We ran DFT-HSE06 on v_N in wurtzite AlN (charge 0, spin 1/2, about Cs symmetry, nucleus: N with 4 Al at 1.88 to 1.89 Å, 1.88 Å from the atom with the most spin) and found that its p-projected spin magnetization within the atom's PAW sphere is 0.033 electrons.
We ran DFT-HSE06 on Au on Si's site in α-quartz SiO2 [P3221] (charge +1, spin 1, about C1 symmetry, nucleus: O with 2 Si at 1.60 to 1.63 Å, 4.17 Å from the atom with the most spin) and found that its p-projected spin magnetization within the atom's PAW sphere is 0.044 electrons.
We ran DFT-HSE06 on In on Hf's site next to a vacancy of O in monoclinic HfO2 [P21/c] (charge 0, spin 1/2, on the O site with 3 Hf at a mean 2.08 Å, about C1 symmetry, nucleus: O with 4 Hf at 2.13 to 2.32 Å, 4.11 Å from the atom with the most spin) (remark: this charge is never the stable one) and found that its p-projected spin magnetization within the atom's PAW sphere is 0.016 electrons.
We ran DFT-HSE06 on a nearest-neighbor O_N–Mg_Si pair in β-Si3N4 (charge +1, spin 1, on the N site with 3 Si at a mean 1.74 Å, about C1 symmetry, nucleus: N with 3 Si at 1.74 to 1.77 Å, 2.84 Å from the atom with the most spin) and found that its p-projected spin magnetization within the atom's PAW sphere is 0.072 electrons.
We ran DFT-HSE06 on N_Ga in hexagonal GaN (charge +3, spin 1/2, about Cs symmetry, nucleus: N with 3 N at 1.30 to 1.39 Å, part of the defect, 2.92 Å from the atom with the most spin) and found that its p-projected spin magnetization within the atom's PAW sphere is 0.004 electrons.
When v_Al in theta-Al2O3 (charge +2, spin 3/2, on the Al site with 4 O at a mean 1.77 Å, about C1 symmetry, nucleus: O with 2 Al at 1.90 Å, with the most spin) is calculated with DFT-HSE06 (remark: a lower, rearranged state exists; the state is in doubt; the ground state is unsure), the p-projected spin magnetization within the atom's PAW sphere is 0.717 electrons.
We ran DFT-HSE06 on N_O in bixbyite In2O3 (charge +3, spin 1, about C1 symmetry, nucleus: O with 4 In at 2.06 to 2.30 Å, 3.22 Å from the atom with the most spin) and found that its p-projected spin magnetization within the atom's PAW sphere is 0.019 electrons.
We ran DFT-HSE06 on a nearest-neighbor N_O–Cu_Zn pair in wurtzite ZnO (charge +2, spin 1, about Cs symmetry, nucleus: N with 1 O at 1.36 Å, 1 Cu at 1.87 Å and 1 Zn at 2.13 Å, part of the defect and with the most spin) and found that its p-projected spin magnetization within the atom's PAW sphere is 0.706 electrons.
We ran DFT-HSE06 on a nearest-neighbor v_N–C_N pair in sinoite (Si2N2O) (charge +3, spin 1/2, about C1 symmetry, nucleus: O with 2 Si at 1.62 to 1.63 Å, 2.79 Å from the atom with the most spin) and found that its p-projected spin magnetization within the atom's PAW sphere is 0.020 electrons.
We ran DFT-HSE06 on v_Ga in beta-Ga2O3 [C2/m, No. 12] (charge 0, spin 1/2, on the Ga site with 4 O at a mean 1.84 Å, about C1 symmetry, nucleus: O with 1 O at 1.31 Å and 1 Ga at 2.20 Å, with the most spin) (remark: this charge is never the stable one) and found that its p-projected spin magnetization within the atom's PAW sphere is 0.490 electrons.